compound; symmetry; method; distance to the next valence band [eV]
RaZnPH; No. 156; DFT (r2SCAN); 0.00
perovskite LaErO3; -; DFT (r2SCAN); 0.00
Rb6AuBr2Cl3; C2/m; r²SCAN+rVV10; 0.89
Tl4SrZn3F12; No. 229; DFT (r2SCAN); 0.00
MgHf(SO4)3; No. 161; DFT (r2SCAN); 0.00
C12H14N4; P-1; r²SCAN+rVV10; 0.11
Cs2NaBi; No. 63; r²SCAN+rVV10; 0.00
SrP2O6; No. 15; DFT (r2SCAN); 0.03
C11H6O4; No. 2; r²SCAN+rVV10; 0.19
Rb2KOBr; No. 123; r²SCAN+rVV10; 0.00
Ag3AuSeS; No. 199; DFT (r2SCAN); 0.00
MgP8N14; No. 63; DFT (r2SCAN); 0.00
RaGeN2; No. 64; DFT (r2SCAN); 0.00
K7O2I2Br; No. 139; r²SCAN+rVV10; 0.00
YIn3Br6; P21/c; r²SCAN+rVV10; 0.00
SmHoO2Se; No. 11; DFT (r2SCAN); 0.10
Rb5AsSe4Cl2; No. 38; r²SCAN+rVV10; 0.18
AgSCl; No. 8; r²SCAN+rVV10; 0.30
RbTlSnBr4; No. 107; r²SCAN+rVV10; 2.34
Al2TeS4; No. 87; DFT (r2SCAN); 1.15
Fr3RhCl6; C2/m; r²SCAN+rVV10; 0.00
C13H8Cl4N2; No. 2; r²SCAN+rVV10; 0.17
MnC5O5I; Cmcm; r²SCAN+U+rVV10; 0.00
Pr2O2(CO3); Cmcm; DFT (r2SCAN); 0.04
K2SnS3; P-1; r²SCAN+rVV10; 0.01
C13H10FNO; No. 4; r²SCAN+rVV10; 0.23
Li2Cu2ZrS4; No. 12; DFT (r2SCAN); 0.14
Rb3InBr4; No. 139; r²SCAN+rVV10; 1.96
C34H31NO2; No. 1; r²SCAN+rVV10; 0.01
SrBiCuS3; No. 63; DFT (r2SCAN); 0.00
AgAuH2F8; No. 12; r²SCAN+rVV10; 0.00
Ca2Ga2Sn2O9; No. 60; DFT (r2SCAN); 0.00